Simulation summary

tetragonal titanium digermanide (TiGe2) (space group I4/mmm) by rMS-RPBEl -> density of electronic states g(E) within roughly 0.2 eV on either side of the Fermi level 0.919 states/eV per atom, average Fermi velocity 4.322 10⁵ m/s
HfZr2 (space group P6/mmm), -1.5% biaxial strain in the (0001) plane by TM -> density of electronic states g(E) within roughly 0.2 eV on either side of the Fermi level 0.706 states/eV per atom, average Fermi velocity 3.971 10⁵ m/s, strain energy per atom 8.220 meV/atom, average in-plane stress (σxx + σyy)/2 (tensile > 0) -3.944 GPa
orthorhombic NiTaO4 (space group F222), lattice fixed to that of FeTaO4 by GGA-PBEsol -> net magnetic moment μ 0.00 μB/atom
orthorhombic In2BiSbO8 (space group Immm) by vdW-DF-C09 (remark: without LO-TO splitting) -> highest-frequency Γ mode without LO–TO splitting 678 1/cm